Computed values

* α-AlF$_{3}$(11$\bar{2}$0) surface, reaction Al(hfac)3* → Al vacancy + Al(hfac)3(g) at a top Al atom (originally bonded to 5 F), 1.39 nm^2 surface supercell: HSE06-D3(BJ)//r2SCAN+rVV10 (remark: not checked against measurements; a state may be metastable) E$_{des}$(etch product) 2.36 eV
* bare (010) face of beta-phase Ga$_{2}$O$_{3}$, reaction GaCl3(TMEDA)* + 3 H* (on O) → Ga vacancy holding 3 H + GaCl3(TMEDA)(g) (TMEDA = tetramethylethylenediamine) at a top Ga atom (originally bonded to 3 O), 1.37 nm^2 surface supercell: RPBE//r2SCAN+rVV10 (remark: not checked against measurements; a state may be metastable; the surface is metastable, as it has a lower form) E$_{des}$(etch product) 0.16 eV